1. Imma Zn2SnO4(100) [spinel (110)] on F-43m TmNiSb(110): r2SCAN+rVV10 work of separation W_sep 2.08 J/m2, minimum distance across the interface d_min 1.95 Å, interface dipole 0.603 eV
2. P4/mbm RbAlF4(001) on F-43m SiC(110): r2SCAN+rVV10 work of separation W_sep 0.147 J/m2, minimum distance across the interface d_min 3.21 Å, interface dipole -0.289 eV
3. Ga₃O₃(PO₄) [R3m], (112̄3) surface: r2SCAN (remark: may be polar) surface energy 1.41 J/m2
4. AlAs₁₋ₓSbₓ (x = 0.25)–AlAs heterointerface (substrate: AlAs₀.₇₅Sb₀.₂₅(001)): HSE06 with spin–orbit coupling conduction band offset of AlAs with respect to AlAs₀.₇₅Sb₀.₂₅ -0.113 eV, valence band offset of AlAs₀.₇₅Sb₀.₂₅ with respect to AlAs 0.286 eV, computed energy gap of AlAs₀.₇₅Sb₀.₂₅ 1.62 eV, computed energy gap of AlAs 1.79 eV
5. Pt₃Si (101̄) grown on cubic TaN (100): r2SCAN+rVV10 work of separation W_sep 2.64 J/m2, minimum distance across the interface d_min 2.47 Å, work function of Pt₃Si minus that of TaN 2.09 eV
6. Al₂O₃ covered by Pt₃Nb: r2SCAN (remark: a learned potential made the glass) Φ_m of the separated electrode 4.68 eV, work of separation W_sep without relaxation 1.80 J/m2
7. film of WC (101̄0) on MgMoO₄ (110): r2SCAN+rVV10 with HSE06 band edges (remark: this method failed a lab check: a barrier's change between two metals on one substrate) Schottky barrier height for electrons 2.67 eV, Schottky barrier height for holes 2.45 eV
8. MoO₃ (100) grown on Mg₂Si (111): r2SCAN+rVV10 work of separation W_sep 1.47 J/m2, minimum distance across the interface d_min 1.69 Å, interface dipole 3.35 eV
9. bilayer Ta₃SiTe₆: r2SCAN+rVV10 (remark: this method failed a lab check: work of separation) ideal work of separation 0.365 J/m2
10. Cr3FeAs4 [P2/m], (011) surface: r2SCAN WF 5.04 eV
11. Ni (111)/NaTaO₃ (010) (orthorhombic perovskite type) interface: r2SCAN+rVV10 interfacial spacing d 2.17 Å
12. Sr (101̄1) grown on AlGaAs₂ (100) [zincblende (110)]: r2SCAN+rVV10 (remark: this method failed a lab check: work of separation) work of separation W_sep 1.51 J/m2